DFT results

Crystal; Space group; System; expt.; Method; Computed band gap Eg [eV]
CrCu5; Cmmm; on the lattice of CrRh5; -; r2SCAN; 0.00
MgCd₂Ir₉; Imm2, No. 44; -; -; r2SCAN+rVV10; 0.00
alpha-W; -; +1% axial strain along [111] at fixed cross-section; unstrained W (Im-3m): band gap = 0 eV (a metal, no gap); TM; 0.00
wurtzite ZnS; P63mc; +2.25% uniaxial strain along [1-100], other dimensions held; unstrained ZnS (2H, P63mc): band gap = 3.91 eV (2 K, gap at Gamma); HSE06; 3.17